At the PBEsol ΔSCF on r²SCAN+rVV10 geometries level, a surface Rh atom (bonded to H and 9 Rh, and to C of the adsorbate; level with the adsorbate-free surface's top heavy atom; one of 2 alike) beside reacted SiMe3(NHSiMe3) (split into C4H13NSi2 (on Rh) and 2 × CH3 (on Rh)) on bare Rh(111) (coverage 1.01 per nm²) (remark: its lab check passed, but had no case like this; other products may be lower) shows a core-level Rh 3d5/2 binding energy (from the Fermi level, calibrated to one measured line) of 307.09 eV and a core-level Rh 3d5/2 binding-energy shift (relative to the substrate's own line) of -0.12 eV.